Calculated properties

Calculations on Sc15Ru8Pt8Si (F-43m, #216) with DFT (r2SCAN) yield a ΔHf of -0.99 eV atom⁻¹.
Calculations on langasite-type La3Ga5SnO14 with hybrid DFT (HSE06) yield a computed direct gap Eg^dir of 5.30 eV, a computed Eg^SOC of 5.18 eV, a crystallographic density Dx of 6.00 g/cm³ and an energy relative to competing phases of -8 meV/atom. In the lab, La3Ga5SnO14 (P321) shows a band gap of 4.6 eV (langasite family).
Calculations on the (H3O)Ti2O3(HF)F3·2H2O(001) surface (P-1, #2) with band alignment in G0W0 (on r2SCAN's bands) yield a G₀W₀ ionisation potential (IP) of 10.81 eV and an EA (G0W0, most stable surface) of 5.53 eV.
Calculations on cubic perovskite LaCuO3 with r2SCAN+U+rVV10 yield a total magnetic moment per atom of 0.00 μB per atom.
Calculations on In17PaMo2TcO36 (P1, #1) with hybrid DFT (HSE06) yield a computed energy band gap of 2.29 eV.
With DFT (r2SCAN), we obtain for Na2ZnTiS4 (I-4, #82) a total magnetic moment per atom of 0.00 μB per atom.
With DFT (r2SCAN), we obtain for Na8HfGe4Se12 (P2, #3) a crystallographic density Dx of 4.15 g/cm³, an energy relative to competing phases of 32 meV/atom and an E_coh of 3.45 eV atom⁻¹.
Calculations on Ir4Ga (I4/mmm) with DFT (PBEsol) yield a ΔHf of -0.09 eV atom⁻¹.
Calculations on the (100) surface of BiAl2S4 (P4/nnc) with DFT (r2SCAN) yield an E_vac − E_VBM of 6.59 eV.
With r2SCAN+rVV10, we obtain for LiAgAl2Se4 (I-4, #82) a bulk modulus B of 51 GPa.
Calculations on Co2SiB2 (Cmmm, #65) with DFT (r2SCAN) yield a ΔHf of -0.07 eV atom⁻¹.
With the study of a defect in DD-RSH-CAM (with r2SCAN's lattice and size correction), we obtain for a missing N atom in BaZn(CN2)2 (I-42d, #122) an anion-vacancy donor transition level below EC calculated with DD-RSH-CAM of 2.16 eV, a DD-RSH-CAM acceptor transition level of the defect relative to the valence band maximum of 4.73 eV and a DD-RSH-CAM energy separation between the deepest defect level and the nearer of the VBM and CBM of 2.16 eV.
With DFT (r2SCAN), we obtain for Ti4VN5 (P6_3/mmc, #194) a largest local moment of 0.80 μB, a saturation magnetization of 0.00 T, a spin polarization ratio at the Fermi energy (absolute value) of 0.00 % and an energy gain of the FM state over the most stable alternative spin configuration of -18 meV per magnetic atom.
With RPA, on RPBE's structures, we obtain for the (111) surface of ZrNiBi (F-43m) (sites: 2) a CO adsorption energy (RPA) of -2.17 eV.
With r2SCAN+rVV10, we obtain for WCoP (Pnma, #62) a volume per atom of 11.9 Å^3/atom.
Calculations on Pb2Mn3O8 (C2/m, #12) with r2SCAN+U yield a ΔHf of -1.73 eV atom⁻¹.
Calculations on the (111) surface of YAgSn2 (P4/mmm) with DFT (r2SCAN) yield a surface energy of 0.71 J m-2.
Calculations on V3C (Cmcm) with DFT (r2SCAN) yield a modulus of rigidity of 145 GPa and an E of 366 GPa.
Calculations on BaCuSi4O10 (P4/ncc) with r2SCAN+U (remark: the magnetic order is undecided) yield a largest local moment of 0.74 μB, a saturation magnetization of 0.05 T and an energy gain of the FM state over the most stable alternative spin configuration of 0.0 meV per magnetic atom.
With DFT (r2SCAN), we obtain for Sc6B8NF (R3m, #160) a modulus of rigidity of 130 GPa and an E of 307 GPa.
With DFT (r2SCAN), we obtain for Ni10Pt6SiTe31 (P3m1, #156) a crystallographic density Dx of 8.18 g/cm³, an energy relative to competing phases of 29 meV/atom, an E_coh of 3.53 eV atom⁻¹ and an electronic DOS g(EF) of 0.41 per eV per atom.
With r2SCAN+U, we obtain for MnZr(BO3)2 (R-3, #148) a crystallographic density Dx of 4.20 g/cm³ and an energy relative to competing phases of 9 meV/atom.
With r2SCANh, we obtain for HgGaO2 (C2/m) a volume per atom of 15.4 Å^3/atom.
With DFT (r2SCAN), we obtain for Mg15Ti16RuO48 (R3) a ΔHf of -3.14 eV atom⁻¹.
With DFT (r2SCAN), we obtain for Be13C5N2 (I-4m2) a volume per atom of 6.8 Å^3/atom.
With DFT (r2SCAN), we obtain for Co8Pt3 (C2/m, #12) a volume per atom of 12.2 Å^3/atom.
With DFT (r2SCAN), we obtain for the CoRh3(20-21) surface (P6_3/mmc, #194) a surface energy of 2.34 J m-2.
Calculations on Co16Al15B (Cmmm, #65) with DFT (r2SCAN) yield a total magnetic moment per atom of 0.00 μB per atom.
With DFT (r2SCAN), we obtain for the RbMnZnAs2(001) surface (P4_2/mmc, #131) a surface energy of 0.32 J m-2.
Calculations on the TaNb2B6(30-32) surface (P6/mmm, #191) with DFT (r2SCAN) yield a vacuum work function of 4.28 eV.
With hybrid DFT (HSE06), we obtain for Sc4C3 (I-43d) a computed energy band gap of 1.01 eV.
With DFT (r2SCAN), we obtain for Sc16AuGe11 (P-4) a crystallographic density Dx of 5.04 g/cm³, an energy relative to competing phases of 31 meV/atom, an E_coh of 4.84 eV atom⁻¹ and an electronic DOS g(EF) of 0.37 per eV per atom.